S on the Cu sublattice at the metastable structure of the Σ5 (310)[001] symmetric tilt boundary in θ-CuAl2, solute coverage of one atom per 0.91 nm² | r2SCAN (remark: not checked against measurements) | free-surface segregation energy from its most stable form, off the lattice sites beside an empty Cu site, in bulk CuAl2 (negative if bound) (solute at its most stable site on either fracture surface): -2.23 eV